HISS predicts that the AgCu$_{2}$Al (100) surface (Pmmn) (12.9 Å thick film) has a density of states within about 0.2 eV of the Fermi level of 0.299 states/eV per atom. AM05 predicts that a neutral Sb vacancy (site 2 of 2) in Y5ZrSb6 (C2/m) (36-atom cell, from the pure elements) (remark: doubtful: it includes the strain energy of another functional's geometry) has a defect formation energy of 3.49 eV. optB88-vdW gives the Li$_{2}$Ba$_{2}$ZrS$_{5}$ (010) surface (C2/m) (6.0 Å thick film) an electron affinity of 4.15 eV. BEEF-vdW gives Zr$_{3}$V$_{3}$C (Fd$\bar{3}$m) a density of states within about 0.4 eV of the Fermi level of 1.299 states/eV per atom. PET-OMat-S (machine-learned potential) gives a neutral Si vacancy (next to 1 Mo, 2 Ru and 6 Zr) in Zr3MoRu2Si3 (Cm) (27-atom cell, from the pure elements) a defect formation energy of 3.57 eV. HSE06 gives the neutral hydrogen interstitial in Ti$_{6}$RuCu$_{5}$ (Cm) (supercell of 36 atoms) a density of states within about 0.4 eV of the Fermi level of 0.501 states/eV per atom. N12-SX gives the (100) surface of SrCuSeF (P4/nmm) (8.0 Å film) (remark: doubtful: it includes the strain energy of another functional's geometry) a surface energy of 0.53 J/m². LDA gives a 2D form of TaSnSSe$_{3}$ (Pm) (1 monolayer) (remark: doubtful: it includes the strain energy of another functional's geometry) an energy of formation of -0.56 eV per atom.